First-principles data

Sb_Pd in the outermost atomic layer of Pd(100) was studied in BEEF-vdW on rescaled rev-vdW-DF2 geometries (remark: the same calculation in rev-vdW-DF2 missed its lab check on pure metals), where its reaction energy of Sb-for-Pd substitution by SbH₃ gas, with 3/2 H₂(g) and solid Pd as by-products equals -3.72 eV and its segregation energy E_seg with respect to the same type of site at a depth of 3.9 Å (negative if this site is favoured) equals -0.35 eV.
Within HSE06 on r2SCAN geometries, an O atom (bonded to 1 In, 1 Ga and 1 Zn; 3.26 Å from the defect) at an O vacancy (charge +2; the missing O was bonded to 1 In and 3 Zn; nearest metals Zn at 2.0 Å, In at 2.2 Å, Zn at 2.4 Å, Zn at 2.7 Å and Zn at 3.3 Å) in InGaZnO₄ with an amorphous structure (remark: such values missed their lab check; a learned potential made the glass; includes a lasting rearrangement of the glass; the sign means little, as η is near 1) is found to have a ¹⁷O quadrupole coupling C_Q (eQV_zz/h) of -3.21 MHz.
Within rev-vdW-DF2, the band of the Si-N stretch of NH2 bonded to Hf and Si (mixed with the motion of the slab's own bonds; one mode per cell) at the reacting site after the step N-H* + Hf(NEtMe)4 → N-Hf(NEtMe)3* + HNEtMe on β-Si₃N₄(0001) with surface densities of 6.0 nm⁻² for NH₂ and 6.0 nm⁻² for NH (in-plane cell area of 1.5 nm²) (remark: not checked against measurements; the product may have lower forms) is found to have an IR intensity per cell with the field normal to the surface of 39 km/mol.
Al₀.₇₅Sc₀.₂₅N (wurtzite), Zr content 12.5% of cation sites, compensating cation vacancies 4.17% of cation sites (zero stress, one Al₂₈Sc₁₂Zr₆N₄₈ SQS supercell, best unconstrained minimum-energy path found for switching 48 f.u.) was studied in r²SCAN (remark: not checked against measurements), where its polarisation switching barrier equals 41.5 meV per formula unit.